When TaON(100) on 4H SiC(11-20) is calculated with r2SCAN+rVV10 with HSE06 band edges, the valence band step from SiC to TaON is -1.08 eV and the conduction band step from SiC to TaON is -1.15 eV.
We ran r2SCAN+rVV10 with HSE06 band edges on Si<sub>3</sub>Ge(112) [diamond structure (110)] on SiO<sub>2</sub>(101) (P4<sub>3</sub>2<sub>1</sub>2), fit 2 and found that its valence band step from SiO<sub>2</sub> to Si<sub>3</sub>Ge is 3.96 eV and its conduction band step from SiO<sub>2</sub> to Si<sub>3</sub>Ge is -2.81 eV.
We ran r2SCAN+rVV10 with HSE06 band edges on Ba<sub>2</sub>ZnAs<sub>2</sub>(010) on MgWO<sub>4</sub>(010) and found that its valence band step from MgWO<sub>4</sub> to Ba<sub>2</sub>ZnAs<sub>2</sub> is 4.19 eV and its conduction band step from MgWO<sub>4</sub> to Ba<sub>2</sub>ZnAs<sub>2</sub> is 0.498 eV.
We ran r2SCAN+rVV10 with HSE06 band edges on Fm-3m Rb2PtCl6(100) on R-3c Al2O3(01-12) and found that its valence band step from Al<sub>2</sub>O<sub>3</sub> to Rb<sub>2</sub>PtCl<sub>6</sub> is 0.918 eV and its conduction band step from Al<sub>2</sub>O<sub>3</sub> to Rb<sub>2</sub>PtCl<sub>6</sub> is -4.26 eV.
We ran r2SCAN+rVV10 with HSE06 band edges on BaTe<sub>3</sub>(001) on InP(100) and found that its valence band step from InP to BaTe<sub>3</sub> is 0.110 eV and its conduction band step from InP to BaTe<sub>3</sub> is 0.110 eV.
When cubic GaN(110) on Si(110), fit 2 is calculated with r2SCAN+rVV10 with HSE06 band edges, the valence band step from Si to GaN is -1.97 eV and the conduction band step from Si to GaN is -0.0820 eV. Experimentally, the interface of GaN with Si has a valence band offset of 1.8 eV (in size) and a conduction band offset of 0.5 eV (in size).
We ran r2SCAN+rVV10 with HSE06 band edges on Mg<sub>2</sub>PN<sub>3</sub>(100) on trigonal SiO<sub>2</sub>(10-10) and found that its valence band step from SiO<sub>2</sub> to Mg<sub>2</sub>PN<sub>3</sub> is 3.88 eV and its conduction band step from SiO<sub>2</sub> to Mg<sub>2</sub>PN<sub>3</sub> is 1.17 eV.
We ran r2SCAN+rVV10 with HSE06 band edges on Sr<sub>2</sub>Sn(001) on cubic ZnS(100) and found that its valence band step from ZnS to Sr<sub>2</sub>Sn is 1.93 eV and its conduction band step from ZnS to Sr<sub>2</sub>Sn is -0.947 eV.
We ran r2SCAN+rVV10 with HSE06 band edges on LuNiSb(110) on K<sub>2</sub>O(110) and found that its valence band step from K<sub>2</sub>O to LuNiSb is 2.85 eV and its conduction band step from K<sub>2</sub>O to LuNiSb is -0.0214 eV.
We ran r2SCAN+rVV10 with HSE06 band edges on I-43d Bi4Ge3O12(100) on Fm-3m CaTe(100) and found that its valence band step from CaTe to Bi<sub>4</sub>Ge<sub>3</sub>O<sub>12</sub> is -2.56 eV and its conduction band step from CaTe to Bi<sub>4</sub>Ge<sub>3</sub>O<sub>12</sub> is -0.000975 eV.
We ran r2SCAN+rVV10 with HSE06 band edges on I4/mmm Cs2HgO2(001) on F-43m InAs(100) and found that its valence band step from InAs to Cs<sub>2</sub>HgO<sub>2</sub> is -2.12 eV and its conduction band step from InAs to Cs<sub>2</sub>HgO<sub>2</sub> is 0.993 eV.
When CaS(100) on Ba<sub>3</sub>P<sub>4</sub>(110) is calculated with r2SCAN+rVV10 with HSE06 band edges, the valence band step from Ba<sub>3</sub>P<sub>4</sub> to CaS is -1.92 eV and the conduction band step from Ba<sub>3</sub>P<sub>4</sub> to CaS is 0.409 eV.
We ran r2SCAN+rVV10 with HSE06 band edges on Fm-3m GeTe(100) on F-43m AgI(100) and found that its valence band step from AgI to GeTe is 1.14 eV and its conduction band step from AgI to GeTe is -0.853 eV.
When GaP(110) on RaF<sub>2</sub>(110), fit 3 is calculated with r2SCAN+rVV10 with HSE06 band edges, the valence band step from RaF<sub>2</sub> to GaP is 2.43 eV and the conduction band step from RaF<sub>2</sub> to GaP is -3.16 eV.
When Pnma SrHfO3(010) on Pbca PdSe2(001) is calculated with r2SCAN+rVV10 with HSE06 band edges, the valence band step from PdSe<sub>2</sub> to SrHfO<sub>3</sub> is -1.40 eV.
We ran r2SCAN+rVV10 with HSE06 band edges on Pnma Na2S5(001) on Ibam Ba2ZnBi2(010) and found that its valence band step from Ba<sub>2</sub>ZnBi<sub>2</sub> to Na<sub>2</sub>S<sub>5</sub> is -1.94 eV and its conduction band step from Ba<sub>2</sub>ZnBi<sub>2</sub> to Na<sub>2</sub>S<sub>5</sub> is 0.805 eV.